r2SCAN+rVV10 gives magnesium-doped tetragonal HfO<sub>2</sub> (space group P42/nmc) with Mg on 3.12% of its cation sites and compensating vacancies on 1.56% of its O sites (-3% biaxial strain relative to the polar phase's (111) plane, lowest-energy orientation for this phase, one Hf<sub>31</sub>MgO<sub>63</sub> SQS cell) (remark: the tetragonal cell is distorted, and is tetragonal only on average) a mean Mg charge state from Bader partitioning, positive for electron loss of 1.77 e, a mean Hf charge state from Bader partitioning, positive for electron loss of 2.72 e and a mean O charge state from Bader partitioning, positive for electron loss of -1.37 e.